{"compound": "RhBa4O6", "space_group": "I4/mmm", "method": "HSE06", "calculated VBM–CBM gap [eV]": 0.00}
{"compound": "Ta7YO19", "space_group": "P-6c2", "method": "r2SCAN", "calculated VBM–CBM gap [eV]": 3.80}
{"compound": "ZrSn2Se4", "space_group": "Pbam", "method": "DD-r2SCANH with spin-orbit coupling", "calculated VBM–CBM gap [eV]": 1.12}
{"compound": "ordered Mg0.5Hg0.5Te", "space_group": "I-42d", "system": "start: HSE06", "method": "GW (G0W0 from HSE06)", "calculated VBM–CBM gap [eV]": 1.96}
{"compound": "alpha-SnO", "space_group": "P4/nmm", "method": "r2SCAN+rVV10", "calculated VBM–CBM gap [eV]": 0.00, "experiment": "band gap = 0.7 eV"}
{"compound": "Ag2HgGeSe2S2", "space_group": "Pmn21", "method": "HSE06", "calculated VBM–CBM gap [eV]": 1.04}
{"compound": "LiMgH3", "space_group": "R3c", "method": "HSE06", "calculated VBM–CBM gap [eV]": 5.14}
{"compound": "Zn2GeSe4", "space_group": "I-42m", "method": "HSE06", "calculated VBM–CBM gap [eV]": 2.52}
{"compound": "Tl12Rb2Te7", "space_group": "P-6", "method": "HSE06", "calculated VBM–CBM gap [eV]": 0.97}
{"compound": "AlSe", "space_group": "R3m", "method": "HSE06", "calculated VBM–CBM gap [eV]": 1.86}
{"compound": "SrAg2GeS4", "space_group": "I222", "method": "HSE06", "calculated VBM–CBM gap [eV]": 1.39, "experiment": "SrAg2GeS4 (tetragonal): band gap = 1.73 eV"}
{"compound": "SiSe", "space_group": "Cmc2_1", "method": "r2SCAN", "calculated VBM–CBM gap [eV]": 0.50}
{"compound": "Zn2CaSe3", "space_group": "Cc", "method": "DD-RSH-CAM with spin-orbit coupling", "calculated VBM–CBM gap [eV]": 3.38}
{"compound": "NaKSe", "space_group": "Pnma", "method": "HSE06", "calculated VBM–CBM gap [eV]": 3.11}
{"compound": "Rh2TeO6", "space_group": "Pnnm", "method": "r2SCANh", "calculated VBM–CBM gap [eV]": 1.38}
{"compound": "CdMgSi2P4", "space_group": "I-4", "method": "HSE06", "calculated VBM–CBM gap [eV]": 2.11}